Simulation summary

When the elementary step cyclo[CH(O)CHCHCHCH]* + O* -> cyclo[CCHCH(O)CHCH]* + OH* on the Rh(100) surface is calculated with harmonic transition-state theory on RPBE//rev-vdW-DF2, the log10 of the forward rate constant in site⁻¹ s⁻¹ at 200 °C and unit coverages is -2.4, the log10 of the forward rate constant in site⁻¹ s⁻¹ at 300 °C and unit coverages is 0.3, the log10 of the forward rate constant in site⁻¹ s⁻¹ at 400 °C and unit coverages is 2.1 and the 300 °C reverse rate constant per site at unit coverages, log10(k/s⁻¹) is 3.8.

When the reaction Ru(C6H6)(chd)* + O* → Ru(C6H6)* + cyclo[CH(O)CH2CH2CHCHCH]* on Ru(10-11) (chd: 1,3-cyclohexadiene) is calculated with harmonic transition-state theory on rev-vdW-DF2 (remark: this method missed its lab check on barriers; the path may rise further; only an estimate, as no saddle converged), the log10 of the forward rate constant in site⁻¹ s⁻¹ at 200 °C and unit coverages is -1.6, the log10 of the forward rate constant in site⁻¹ s⁻¹ at 300 °C and unit coverages is 1.0 and the log10 of the forward rate constant in site⁻¹ s⁻¹ at 400 °C and unit coverages is 2.9.

When the reaction Mo((CH3)3CN)2(N(CH3)2)2* → Mo((CH3)3CN)(N(CH3)2)2* + (CH3)3CN* on Mo(321) precovered with 9.0 NH per nm² (1.67 nm² cell) is calculated with harmonic transition-state theory on r²SCAN+rVV10//rev-vdW-DF2 (remark: the same calculation in rev-vdW-DF2 missed its lab check on clean surfaces' barriers; the layer rearranges into a higher form than its reference, and a lower one may exist; it may split as it lands; the barrier may be far too high, as the path may not begin at the reactant's lowest pose; the search may have missed a lower arrangement of the layer; DFT didn't follow the whole path; may be too fast, as any rise to the separated fragments isn't counted), the log10 k_f(200 °C) in s⁻¹ is -13.2, the log10 k_f(300 °C) in s⁻¹ is -8.8 and the log10 k_f(400 °C) in s⁻¹ is -5.6.

We ran harmonic transition-state theory on rev-vdW-DF2 on the reaction Ir(MeCp)(chd)* → Ir(chd)* + (MeCp)* on Ir(211) precovered with 1.6 (MeCp) per nm² (1.82 nm² cell, chd: 1,3-cyclohexadiene) (remark: this method missed its lab check on clean surfaces' barriers; an adsorbate's ring lies on the surface, and has nearly left its metal; may be too fast, as any rise to the separated fragments isn't counted) and found that its log10 k_f(200 °C) in s⁻¹ is 8.0, its log10 k_f(300 °C) in s⁻¹ is 9.0 and its log10 k_f(400 °C) in s⁻¹ is 9.7.